Simulation summary

[r2SCAN] zinc(II) oxide (P6_3mc), wurtzite, under hydrostatic tensile stress (remark: not checked against measurements): σ_ideal/(3B) = 0.051